Simulation summary

According to r2SCAN+rVV10, CO/porous graphene (one molecule, free-standing sheet, fused two-ring C10 unit removed, 8 rim atoms with one H each) (at the transition state for passing through) has a O-C bond length in the molecule of 1.138 Å, an average in-plane displacement of the opening's nearest atoms away from the guest of 0.09 Å, a largest sheet-atom displacement of 1.03 Å, a sheet deformation energy of 0.15 eV and a total magnetic moment of 0.00 μ_B.